Calculated properties

- F-terminated m-ZrO₂(1̄11) (18.0 F nm⁻²), reaction Zr* + 4 F* + 2 H2O(g) → Zr vacancy + ZrF2(OH)2(g) + 2 HF(g) at a top Zr atom (originally bonded to 6 F; already out on the surface, 6.4 Å from its lattice site), restructured surface, 1.33 nm² supercell: rev-vdW-DF2//r2SCAN+rVV10 (remark: r2SCAN+rVV10 missed its lab check on which materials etch; the surface has many rebuilt forms, and lower ones may exist; the surface is metastable, as it has a lower form) overall reaction energy per atom removed 3.06 eV